r²SCAN+rVV10 predicts that Tl2ErCl5 (#62) has an energy of formation of -2.01 eV per atom. r2SCAN meta-GGA predicts that LaPd6Sb4 (#187) has an energy of formation of -0.63 eV per atom. r2SCAN meta-GGA predicts that Mg2SnGeN4 (Pc) has an energy of formation of -0.61 eV per atom. r2SCAN meta-GGA gives Li2PtGa (#216) an energy of formation of -0.69 eV per atom. r2SCAN meta-GGA gives ZrMoAl (Amm2) an energy of formation of -0.37 eV per atom. r²SCANh gives InSbTe3 (#11) an energy of formation of -0.27 eV per atom. r²SCAN-L predicts that HfTi3N4 (Pm-3m) has an energy of formation of -1.81 eV per atom. HSE06 hybrid DFT predicts that Cd4ZnS5 (#160) has an energy of formation of -0.79 eV per atom. r2SCAN meta-GGA gives niobium monohydride (NbH) (#67) an energy of formation of -0.21 eV per atom. r2SCAN meta-GGA gives La3CO2 (#71) an energy of formation of -2.17 eV per atom. r2SCAN meta-GGA predicts that YGeO (#129) has an energy of formation of -2.33 eV per atom. r2SCAN meta-GGA gives Mn2Al5 (#194) (spin-paired calculation) an energy of formation of -0.06 eV per atom. HSE06 hybrid DFT gives AgAlTeS (#9) an energy of formation of -0.67 eV per atom. r2SCAN meta-GGA predicts that Ag2Al2TeS3 (C2) has an energy of formation of -0.77 eV per atom. r2SCAN meta-GGA gives Cu4Au3Al (#71) an energy of formation of -0.14 eV per atom. HSEsol gives MgZnSn2As4 (#82) an energy of formation of -0.31 eV per atom. r2SCAN meta-GGA predicts that HgCd4O5 (#87) has an energy of formation of -1.05 eV per atom. r2SCAN meta-GGA gives Be15Ge16AsP32 (#81) an energy of formation of -0.28 eV per atom. r2SCAN meta-GGA predicts that KNb6S8 (P-3) has an energy of formation of -1.36 eV per atom. r²SCAN+rVV10 gives LiSn2Se3 (Immm) an energy of formation of -0.69 eV per atom. r2SCAN meta-GGA predicts that UCo4B (#191) has an energy of formation of -0.20 eV per atom. r2SCAN meta-GGA predicts that MgHf15Ge16 (#8) has an energy of formation of -0.63 eV per atom. r2SCAN meta-GGA predicts that CrNb8Mo3O32 (#1) has an energy of formation of -2.53 eV per atom. r²SCAN+rVV10 gives Pb2GeTe2Se2 (#11) an energy of formation of -0.37 eV per atom. r2SCAN meta-GGA gives SrCd2Cl6 (#60) an energy of formation of -1.85 eV per atom. optB86b-vdW gives HgAs (#164) an energy of formation of 0.03 eV per atom. r2SCAN meta-GGA gives VNi6Ge (P4/mmm) an energy of formation of -0.22 eV per atom. r2SCAN meta-GGA predicts that Ba2PCl (R-3m) has an energy of formation of -1.97 eV per atom. r²SCAN+rVV10 gives olivine-type beryllium aluminum oxide an energy of formation of -3.29 eV per atom. As measured, BeAl2O4 (Pnma) has a formation enthalpy of -2291.2 kJ/mol (298 K). r2SCAN meta-GGA predicts that GdCuSi2 (#63) has an energy of formation of -0.62 eV per atom. r2SCAN meta-GGA predicts that SrBiO3 (P21/c) has an energy of formation of -2.00 eV per atom. r2SCAN meta-GGA predicts that MgPt4Au (#65) has an energy of formation of -0.37 eV per atom.